BaSi₂O₂N₂ [Pbcn, orthorhombic], (100) slab, terminated by a half-occupied layer of Ba, with O beneath, from the bulk band edges
functional: HSE06
E_vac − E_CBM: -1.27 eV

bixbyite Sc₂O₃, V_Sc-mediated Be_Sc diffusion, 4- charge state
functional: r2SCAN
remark: The guest and the vacancy have formal charges of one sign, so they may repel, and be kept together only by the definition
3D migration barrier: 2.32 eV

HgCdSe2 [Pmn21], (100) surface, ending in HgCdSe2 over HgCdSe2, from the bulk band edges
functional: HSE06
E_vac − E_CBM: 5.24 eV

RuSi₂ [Cmce, orthorhombic], (110) slab, Si-terminated, with Si and Si beneath, from the bulk band edges
functional: HSE06
ionization potential: 4.77 eV

AgPS [Pnma, orthorhombic], arsenic substitutional on sulfur, growth conditions giving the lowest defect formation energy
functional: r2SCAN with HSE06 band edges
ΔHf (EF = E_VBM + Eg/2): 0.80 eV

PbPt₂O₄ [P1̄, triclinic], (101̄) slab, O-terminated, with O and 2 Pt beneath and, on the other side, Pb-terminated, with O beneath
functional: r2SCAN
average surface energy of the two slab faces: 1.13 J/m2
azimuthally averaged mean surface stress (tensile > 0): 0.6 N/m

CaMgAsCl [R-3m]
functional: r2SCAN+rVV10
single-layer thickness (outermost atoms, center to center): 9.78 Å
monolayer strain on release from the crystal: -0.8 %
bulk layer spacing d: 12.13 Å
closest interlayer contact distance: 3.52 Å

Ag₂NiCr₃Se₈ [R3̄m, rhombohedral], (101̄1) slab, terminated by a half-occupied layer of Se, with Ag beneath and, on the other side, terminated by a half-occupied layer of Se, with Se beneath
functional: r2SCAN
average surface energy of the two slab faces: 0.73 J/m2
azimuthally averaged mean surface stress (tensile > 0): 0.6 N/m

KAgHfTe₂Se [P2₁/m, monoclinic], fluorine substitutional on tellurium, Wyckoff position 2e (0.78, 0.25, 0.06), at the chemical potential limit most favorable to the defect
functional: r2SCAN+rVV10 with HSE06 band edges
charge-state +1 formation energy (EF at the VB maximum): 1.23 eV
charge-state -1 formation energy (EF at the VB maximum): 2.19 eV

AlGeP [P3m1, trigonal], (101̄1) slab, Ge-terminated, with Al beneath, from the bulk band edges
functional: HSE06
ionization potential: 5.02 eV

Cu₂CdSiSe₂S₂ [C2, monoclinic], (201) slab, S-terminated, with Si beneath, from the bulk band edges
functional: r2SCAN
E_vac − E_CBM: 4.28 eV

Be₂Ge₂AsP₃ [C2, monoclinic], phosphorus vacancy, site 2b, x/a = 0, y/b = 0.78, z/c = 0.5
functional: r2SCAN with HSE06 band edges
no. of unpaired electrons for defect charge +1: 0.00
no. of unpaired electrons for defect charge 0: 1
no. of unpaired electrons for defect charge -1: 0.00